an O vacancy with added H and OH near the interface of HfO2/SiO2 on Si0.75Ge0.25(001) strained to Si, 0.1 Å into the amorphous SiO2 from interface 1, the upper (001) face of Si0.75Ge0.25 against SiO2 by HSE06 hybrid DFT (remark: one site in one model; a lower structure may be missing; not checked against measurements) => passivation reaction energy (negative if exothermic) exchanging atoms with H2 molecules and O2 molecules (Fermi level at mid-gap of Si0.75Ge0.25) -3.30 eV, passivation reaction energy (negative if exothermic) from H2O (Fermi level at mid-gap of Si0.75Ge0.25) -0.68 eV